At the PBEsol on HSE06 geometries level, interstitial Ag in alpha-quartz SiO2 in P3221 (charge +2, spin 1/2, about C2 symmetry, nucleus: O with 2 Si at 1.64 to 1.66 Å and 1 Ag at 2.41 Å, 2.41 Å from the atom with the most spin, mean of 2 alike) shows a ¹⁷O A_iso of -15.3 MHz, an A_dip(¹⁷O) (A∥ = A_iso + 2A_dip) of -10.8 MHz, a ¹⁷O quadrupolar coupling constant C_Q of -4.46 MHz and a N↑ − N↓ in the atom's Voronoi cell of 0.063 electrons.